Computed values

monoclinic Ca$_{2}$TiTeO$_{6}$ in No. 12 / PBE / ΔH$_{f}$ -2.4 eV per atom
AuInSSe in I212121 / PBEsol+D3 (remark: doubtful: it includes the strain energy of another functional's geometry) / ΔH$_{f}$ -0.3 eV per atom
rhombohedral TaBGe$_{2}$ in No. 160 / PBEsol / ΔH$_{f}$ 0.1 eV per atom
monoclinic Co$_{3}$PtGeSi$_{3}$ in No. 6 / PBE (remark: doubtful: it includes the strain energy of another functional's geometry) / ΔH$_{f}$ -0.5 eV per atom
tetragonal ordered Mg$_{0.25}$Zn$_{0.75}$O in No. 121 / PBE (remark: doubtful: it includes the strain energy of another functional's geometry) / ΔH$_{f}$ -1.7 eV per atom
hexagonal TiW$_{3}$Al$_{2}$C$_{2}$ in No. 187 / AM05 (remark: doubtful: it includes the strain energy of another functional's geometry) / ΔH$_{f}$ -0.2 eV per atom
rock-salt NbC / PBE / ΔH$_{f}$ -0.6 eV per atom [lab value: formation enthalpy -33.2 kcal/mol, or -0.72 eV/atom (298 K)]
monoclinic ordered PbS$_{0.25}$Se$_{0.25}$Te$_{0.5}$ in No. 12 / PBE / ΔH$_{f}$ -0.5 eV per atom
monoclinic ordered Cd$_{0.5}$Zn$_{0.5}$S$_{0.5}$Se$_{0.5}$ in No. 8 / LDA (remark: doubtful: it includes the strain energy of another functional's geometry) / ΔH$_{f}$ -0.6 eV per atom
ZrMoN2 in P-6m2 / PBEsol / ΔH$_{f}$ -1.1 eV per atom
monoclinic SnGe$_{2}$S$_{3}$ in No. 8 / PBE / ΔH$_{f}$ -0.3 eV per atom
Mg2Hg2S3Se in P3m1 / SevenNet-l3i5 (machine-learned potential) / ΔH$_{f}$ -0.8 eV per atom
Ca2ZnF6 in Immm / rev-vdW-DF2 (remark: doubtful: it includes the strain energy of another functional's geometry) / ΔH$_{f}$ -3.4 eV per atom
tetragonal LuFe$_{2}$B$_{2}$C in No. 139 / PET-OMat-S (machine-learned potential) / ΔH$_{f}$ -0.4 eV per atom
trigonal NbSnS$_{4}$ in No. 164 / rev-vdW-DF2 / ΔH$_{f}$ -0.8 eV per atom
monoclinic ordered Sn$_{0.625}$Ge$_{0.375}$O in No. 8 / SevenNet-l3i5 (machine-learned potential) (remark: doubtful: it includes the strain energy of another functional's geometry) / ΔH$_{f}$ -1.2 eV per atom
orthorhombic perovskite SrZrO$_{3}$ in No. 62 / r2SCAN (remark: doubtful: it includes the strain energy of another functional's geometry) / ΔH$_{f}$ -3.6 eV per atom [lab value: formation enthalpy -1767.3 kJ/mol (298 K)]
tetragonal ordered Zr$_{0.5}$Ti$_{0.5}$N in No. 123 / PET-OMat-S (machine-learned potential) / ΔH$_{f}$ -1.7 eV per atom
Sr2Au2SiGe in Pmm2 / PBE (remark: doubtful: it includes the strain energy of another functional's geometry) / ΔH$_{f}$ -0.6 eV per atom
trigonal ordered Hg$_{0.5}$Zn$_{0.5}$Te in No. 156, ordered P3m1 structure with 17% unlike-atom pairs / PBE+D3 (remark: doubtful: it includes the strain energy of another functional's geometry) / ΔH$_{f}$ -0.2 eV per atom
orthorhombic HfGeSn$_{2}$O$_{8}$ in No. 25 / r2SCAN (remark: doubtful: it includes the strain energy of another functional's geometry) / ΔH$_{f}$ -2.1 eV per atom
tetragonal BaRh$_{2}$Ge$_{2}$ in No. 139 / r2SCAN (remark: doubtful: it includes the strain energy of another functional's geometry) / ΔH$_{f}$ -0.8 eV per atom
CdP2 in P21/c / SevenNet-0+D3(BJ) (machine-learned potential) / ΔH$_{f}$ -0.1 eV per atom
orthorhombic ZnAl$_{2}$O$_{4}$ in No. 62 / MACE-MPA-0 (machine-learned potential) / ΔH$_{f}$ -2.6 eV per atom [lab value: ZnAl2O4 (Fd-3m): formation enthalpy -2071 kJ/mol (298 K)]